Calculated properties

crystal & space group & system & functional & remark & result \\
\hline
reaction Ni(tmeda)Cl2(g) + 3/2 [Al(N(CH3)2)3]2(g) → NiAl(s) + 2 Al(N(CH3)2)2Cl(g) + tmeda(g) + 5 CH3NCH2(g) + 5/2 H2(g) & - & tmeda: tetramethylethylenediamine & ωB97M-V with measured sublimation enthalpies and rev-vdW-DF2's formation energy of the solid & this method missed its lab check & change in enthalpy on reaction, ΔH, at 298 K 7.76 eV \\
the aqueous cleavage of the Si-O bond of Si(NH2)3-OSiH3 (a cluster model of silicon oxynitride) by water (helped by NH3) & - & 3 further explicit waters, etchant at 1 mol/L, associative path & PBE0-D3(BJ)/SMD//B3LYP-D4 & this method missed its lab check; probably overstates the barrier, as another protonated group would leave first & largest free energy barrier at 25 °C measured from the reactants or any preceding on- or off-pathway minimum 73.0 kJ/mol; lg(k/s⁻¹) per bond from Eyring theory at 25 °C and c(etchant) = 1 mol/L 0.0 \\
gallium zinc oxide (amorphous, 1 Ga per 1 Zn) & - & O atom (bonded to 2 Ga and 1 Zn at 1.83 to 1.97 Å), quenched, defect-free, sample ID 5 & r2SCAN with semicore states & such values missed their lab check; a learned potential made the glass & electric quadrupole coupling constant C_Q of the O-17 nucleus 5.32 MHz \\
vapor-phase oxidative addition (OA) step Pt(CH2CHCH2)2 + SiHCl3 → PtH(CH2CHCH2)2(SiCl3) & - & - & ωB97X-D3(BJ) & - & Hirshfeld partial charge on the Pt atom of the first reactant 0.27 e; length of the reacting Si–H bond in the second reactant 1.47 Å; Mayer bond order (MBO) of the reactive Si–H bond in the second reactant 0.94; Hirshfeld charge on Si in the second reactant 0.35 e \\
bilayer of WSiGeN4 (N-Ge-N-W-N-Si-N from the bottom) on WSi2N4 midway between AbBcBbA BcCaCcB and AbBcBbA CaAbAaC stacking & - & stacking listed bottom to top, anions in uppercase, layers strained to a common in-plane lattice constant & HSE06-D3(BJ) on r2SCAN+rVV10 geometries & not checked against measurements; sensitive to the layer spacing, which this method didn't relax & energy difference from the AbBcBbA BcCaCcB stacking 22.11 meV per unit cell \\
reaction Ru(Me-amd)(CO)* → Ru(CO)* + Me-amd* on Al/Ru-terminated RuAl(110) & - & Me-amd: N,N'-dimethylacetamidinate & RPBE//rev-vdW-DF2 & - & activation barrier relative to the adsorbed reactant 0.62 eV \\
bare CoSi2(111), ending in a Si-Co-Si trilayer & - & Ti atom (bonded to 4 I, and to Co and 3 Si of the surface) of intact adsorbed TiI4, coverage 0.91 per nm² & r2SCAN ΔSCF on r2SCAN+rVV10 geometries & not checked against measurements; partly dissociated, with a bond stretched by over 18%; at best metastable, as a reacted form is lower; less sure for a transition metal in a compound & core-level Ti 2p3/2 binding-energy shift (relative to Ti bonded to 4 I in gaseous titanium tetraiodide, after adding the adsorbate-free surface's work function) -3.03 eV; initial-state part of the Ti 2p3/2 shift (relative to Ti bonded to 4 I in gaseous titanium tetraiodide, after adding the adsorbate-free surface's work function) -0.19 eV; final-state (screening) part of the Ti 2p3/2 shift (relative to Ti bonded to 4 I in gaseous titanium tetraiodide, after adding the adsorbate-free surface's work function) -2.84 eV \\
gallium nitride (GaN) & - & Fe_{Ga}-V_{Ga} pair, overall spin moment 5 μB when the defect charge is -1, 6 μB when it is -2 & hybrid DFT (HSE06) & may be a broken-symmetry spin state; the spin is unsure; such values missed their lab check & E_rel (q = -1, from the q = -2 geometry) 0.45 eV; Huang–Rhys factor in charge state -1, starting from the geometry of charge state -2 9.1; energy of the effective phonon mode at charge -1, 1D configuration coordinate for the -1/-2 transition 41 meV; E_rel (q = -2, from the q = -1 geometry) 0.48 eV; Huang–Rhys factor in charge state -2, starting from the geometry of charge state -1 9.4; energy of the effective phonon mode at charge -2, 1D configuration coordinate for the -1/-2 transition 43 meV \\
α-cristobalite SiO2(101) with a single-silanol density of 4.9 nm⁻² & - & gain peak (mostly the rock of CH3 bonded to N) in the infrared difference spectrum (after less before, reacting groups only, field normal to the surface, 20 cm-1 line width) of the step O-SiMe3* + ZrCp(NMe2)3 → O-Zr(C5H5)(NMe2)2* + SiMe3(NMe2) (earlier: SiMe3(NMe2) binds at O-H and loses NMe2 as HNMe2), computational cell 1.6 nm² in area & r2SCAN+rVV10 & such values missed their lab check in r2SCAN+rVV10; the product may have lower forms & ω_harm 1159 1/cm \\
clean (100) facet of TiC & - & ordered monolayer of the phosphonic acid C4H11O3P (R-PO(OH)2 → RPO3H* + ½ H2, R = butyl), 4.29 molecules/nm², 2 per cell & r2SCAN+rVV10 on rev-vdW-DF2 geometries & not checked against measurements & average reaction energy per adsorbate (uncoated surface and gas as reference, negative = favourable) -2.17 eV; work function of the unfunctionalized surface 4.55 eV \\
[Co(C6H15NO3)(H2O)2]2+ (solvent: water) & - & distorted octahedral, quartet, ligand bound by 3 alcohol OH and 1 amine N, protonated at coordinated alcohol O ×3; ligand, in any protonation state: triethanolamine & B3LYP-D4/C-PCM with no outer waters & - & shortest bond length from Co to the ligand's alcohol OH 2.102 Å; longest bond length from Co to the ligand's alcohol OH 2.135 Å; bond distance between the cobalt centre and the ligand's amine N atom 2.198 Å; shortest bond distance between cobalt and an aqua ligand 2.095 Å; longest Co–OH2 bond length 2.204 Å \\
Ga2SSe2 monolayer, α-In2Se3 structure, selenium-gallium-sulfur-gallium-selenium from the bottom & - & form with metal octahedra and the middle anion centred, AbCaB, on the FE cell & r2SCAN+rVV10 & not checked against measurements & energy difference ΔE with respect to the polar phase 609.25 meV per 5-atom cell \\
a-In–Ga–Zn–O with cation ratio In:Ga:Zn = 5:1:3 & - & O atom (bonded to 1 In, 1 Ga and 1 Zn; 3.01 Å from the defect) at an O vacancy holding one H (charge -1; as H on metal; the missing O was bonded to 4 In; nearest metals In at 1.8 Å, In at 1.9 Å, In at 2.1 Å, In at 2.8 Å and Ga at 3.7 Å) & DFT (r2SCAN) & such values missed their lab check; a learned potential made the glass; it may ionize in a larger cell; metals trap two of the electrons, and in HSE06 such forms are almost never as stable as charge +1 & electric quadrupole coupling constant C_Q of the O-17 nucleus -5.23 MHz; asymmetry η_Q of the quadrupole coupling tensor 0.85 \\
o-hafnium oxide & Pca2_1, orthorhombic & F_{O}-Mg_{Hf} pair, charge 0, spin 1/2, on the O site with 3 Hf at a mean 2.10 Å, about C1 symmetry, nucleus: O with 2 Hf at 2.00 to 2.09 Å and 1 Mg at 2.16 Å, 2.62 Å from the atom with the most spin & PBEsol on HSE06 geometries & this charge is never the stable one; the electron may be partly the host's own & isotropic ¹⁷O hyperfine constant A_iso -8.83 MHz; ¹⁷O anisotropic HFCC A_aniso (A∥ = A_iso + 2A_aniso) -18.0 MHz; ¹⁷O C_Q -1.27 MHz; ∫(ρ↑ − ρ↓) dV over the atom's Voronoi cell 0.116 electrons \\
gaseous (CH2SiCl2)2 & - & name: 1,1,3,3-tetrachloro-1,3-disilacyclobutane & binary-encounter-Bethe (BEB) theory on G0W0 levels//ωB97X-D3(BJ) & this method missed its lab check & total electron ionization (EI) cross-section maximum 24.5 Å² \\
IGZO (InGaZnO4) & P2/m, monoclinic & W_{In}-Zn_{Ga} pair, cation-ordered model, 6-fold O-coordinated In site, mean neighbour distance 2.19 Å, spin moment 1 μB at charge +1 and 2 μB at charge 0, higher-energy local minimum at charge +1 & HSE06 + one-dimensional multiphonon theory & other routes probably dominate; such values missed their lab check badly, and real capture can be far faster & direct nonradiative multiphonon electron capture cross section at T = 300 K, initial charge state +1 1.6e-17 cm²; direct nonradiative multiphonon electron capture cross section at T = 150 K, initial charge state +1 1.4e-18 cm²; direct nonradiative multiphonon electron capture cross section at T = 450 K, initial charge state +1 5.3e-17 cm²; direct multiphonon rate coefficient for electron capture at T = 300 K into the defect with initial charge q = +1 3.8e-10 cm³/s; E_σ for electron capture near 300 K, initial charge state q = +1 0.09 eV \\